DFT results

1. Sc2PtCu2 in I4/mmm: vdW-DF-cx calculated energy gap 0.00 eV
2. CoNi4Al5 in P3m1, at 4 GPa: r2SCAN meta-GGA (remark: doubtful) V/N 12.2 Å^3/atom
3. iron disilicide in Fm-3m: PBEsol+DMFT long-time d-shell moment in the paramagnet (maximum over sites) 0.292 μ_B, maximum short-time (τ = 0) d-shell moment 1.601 μ_B, quasiparticle mass renormalisation 1.337
4. Ca2Pd3AgGa4 in P-4m2, +1% equibiaxial strain in (001): PET-OMAD-S (machine-learned potential) E(ε) − E(0) 0.472 meV atom⁻¹, average of the two in-plane principal stresses (tension taken as positive) 0.376 GPa
5. aluminium in Pm-3n: rVV10 (remark: doubtful) density of states N(E) averaged over approximately EF ± 0.2 eV 0.367 states/eV per atom
6. ordered In0.25Al0.5Ga0.25As0.5Sb0.5 in Cm: DFT (PBEsol) median optical transition energy E_med 3.347 eV
7. NbRhNi2 in P4/mmm: r2SCAN meta-GGA V/N 12.9 Å^3/atom
8. HfTaCoSi2 in I-4m2: MACE-MPA-0 (machine-learned potential) ΔEf -0.20 eV/atom
9. Sc3TaSn2 in P-3m1: DFT (PBEsol) density of states N(E) averaged over approximately EF ± 0.2 eV 0.961 states/eV per atom, isotropic shear modulus μ (Hill approximation) 42.46 GPa, polycrystalline Young's modulus (Hill) 111.2 GPa, C11 163.5 GPa, C12 85.08 GPa, C13 57.85 GPa
10. Ca8Zn6CdSn in Cmmm: r2SCAN meta-GGA calculated energy gap 0.00 eV
11. Fe2WCSn in P4/mmm, -1% equibiaxial strain in (001): DFT (PBEsol) ε⊥ (normal to the (001) plane) 0.379 %
12. Sc2NiGaO6 in R3, with the lattice vectors of Sc2NiAlO6: r2SCAN meta-GGA density of states N(E) averaged over approximately EF ± 0.2 eV 0.294 states/eV per atom, spin polarization P close to the Fermi level 100 %, largest local spin magnetic moment μ_spin 0.944 μ_B
13. Hf4Fe3Rh in Pmmm: SevenNet-l3i5 (machine-learned potential) V/N 16.0 Å^3/atom
14. Ru5Rh3 in Im-3m: PET-OMat-S (machine-learned potential) V/N 14.3 Å^3/atom
15. Rb2CuPo2 in Ibam, +1% equibiaxial strain in (001): HSE06 hybrid DFT calculated energy gap 0.00 eV
16. FeAg2 in Pnma: r2SCAN meta-GGA net spin moment 0.98 μB per atom
17. BaNiCl6 in R-3m: WC (remark: doubtful: the gap is so narrow that the bands may be crossed or inverted) calculated direct band gap 0.028 eV
18. Zn2InSb2 in I4/mmm, -1.2% equibiaxial strain in (110): r2SCAN meta-GGA ε⊥ (normal to the (110) plane) 1.836 %
19. ordered RbAuSe0.5S2.5 in C2: DFT-LDA calculated energy gap 1.67 eV
20. MnCo2Al4 in R-3m: mBEEF net spin moment 0.47 μB per atom
21. CaSnC2O6 in R-3, +1.5% equibiaxial strain in (0001): SevenNet-l3i5 (machine-learned potential) E(ε) − E(0) 1.827 meV atom⁻¹, average of the two in-plane principal stresses (tension taken as positive) 1.437 GPa
22. VRe in P21/m, +4.5% shear, axes [010] and [100]: MVS density of states N(E) averaged over approximately EF ± 0.2 eV 0.530 states/eV per atom, average Fermi velocity 5.298 10⁵ m/s
23. UCo4Pb in F-43m: r2SCAN meta-GGA density of states N(E) averaged over approximately EF ± 0.2 eV 1.025 states/eV per atom
24. NpCuSbO in P4/nmm: MACE-MPA-0 (machine-learned potential) C44 29.35 GPa, isotropic Poisson ratio (VRH) 0.340, longitudinal sound velocity vl (polycrystalline) 3.535 km/s, transverse wave speed cT in a polycrystalline solid 1.742 km/s, θD from elastic constants 220.6 K
25. PtAg in Pm-3m: WC V/N 16.0 Å^3/atom
26. Ca2NiZn2 in Immm: PET-OMat-S (machine-learned potential) isotropic shear modulus μ (Hill approximation) 17.28 GPa, polycrystalline Young's modulus (Hill) 45.89 GPa, isotropic Poisson ratio (VRH) 0.328, longitudinal sound velocity vl (polycrystalline) 4.036 km/s, transverse wave speed cT in a polycrystalline solid 2.041 km/s, θD from elastic constants 244.6 K
27. TaWCo6 in I4mm: vdW-DF (remark: doubtful: it includes the strain energy of another functional's geometry) ΔEf -0.06 eV/atom
28. Nb2ZrSe4Te2 in P-3m1: r2SCAN meta-GGA (remark: doubtful: it includes the strain energy of another functional's geometry) ΔEf -0.98 eV/atom
29. Pb2IrBiO6 in R-3: MACE-MPA-0 (machine-learned potential) lowest zone-center optical phonon frequency (negative if imaginary) 71.95 cm^-1
30. HgP2 in P63/mmc, +1% equibiaxial strain in (0001): HSE06+D3 a 3.280 Å, c 14.84 Å, density 6.309 g/cm^3, mean nearest-neighbour (NN) spacing 2.589 Å, minimum first-shell distance around Hg 3.280 Å, maximum distance from Hg to its first-shell neighbors 3.638 Å
31. fcc argon: HSE06+D3 (remark: doubtful: two programs disagree under rVV10) a 5.543 Å, mean nearest-neighbour (NN) spacing 3.919 Å, minimum pair distance r_min around Ar sites 3.919 Å; vs experiment: a = 5.311 Å (fcc, 40 K)
32. W3OsS4 in P-1: DFT (PBEsol) bulk modulus 182 GPa